{"compound": "BeZn3Te4", "space_group": "P-43m", "method": "DFT-HSE06", "remark": "doubtful: it includes the strain energy of another functional's geometry", "enthalpy of mixing ΔH_mix from the F-43m end members ZnTe and BeTe [meV per atom]": 15.35}